Computed values

With DFT-r2SCAN, we obtain for Au5Zn4Sn (P4/mmm, no. 123) a formation energy of -0.14 eV per atom. Calculations on Sc6Ru5In (Immm) with DFT-r2SCAN yield a formation energy of -0.60 eV per atom. Calculations on Dy11In6Si4 (I4/mmm, no. 139) with DFT-r2SCAN yield a formation energy of -0.74 eV per atom. With DFT-r2SCAN, we obtain for Na4(O2)3 (Cc) a formation energy of -0.99 eV per atom. Calculations on AcPaMoO6 (Pc, no. 7) with DFT-r2SCAN yield a formation energy of -3.10 eV per atom. With DFT-r2SCAN, we obtain for MgInSn2 (P4/mmm, no. 123) a formation energy of 0.02 eV per atom. With DFT-r2SCAN, we obtain for BaSb2B2O7 (R32) a formation energy of -2.27 eV per atom. Calculations on La13Au2 (P-1, no. 2) with DFT-r2SCAN yield a formation energy of -0.22 eV per atom. With r2SCAN+rVV10, we obtain for RaInSb (Pnma, no. 62) a formation energy of -0.83 eV per atom. Calculations on C15H18O2 (P-1, no. 2) with r2SCAN+rVV10 yield a formation energy of -0.17 eV per atom. Calculations on Mg3Zn3As4 (Cm, no. 8) with DFT-r2SCAN yield a formation energy of -0.45 eV per atom. With r2SCAN+rVV10, we obtain for Rb4Sn3Cl10 (I4/mmm, no. 139) a formation energy of -1.70 eV per atom.